Calculated properties

With r²SCAN ΔSCF on r²SCAN+rVV10 geometries, we obtain for a surface Zr atom (bonded to 6 O, and to O of the adsorbate; 1.8 Å below the adsorbate-free surface's top heavy atom) beside the adsorbed product of the step O-Zr(C5H5)(NMe2)2* + O3 → O-Zr(C5H5)(NMe2)(NMeCH2-OOOH)* (earlier: ZrCp(NMe2)3 binds at O-H and loses NMe2 as HNMe2) on hydroxylated (-111) surface of monoclinic ZrO2 with 4.5 bridging OH groups per nm² (coverage 0.75 per nm²) (remark: its lab check passed, but had no case like this; its calibration, in a metal, may not carry over; the product may have lower forms; less sure for a transition metal in a compound) a Zr 3d5/2 binding energy (referenced to the vacuum level of the adsorbate-free surface, calibrated to one measured line) of 186.33 eV.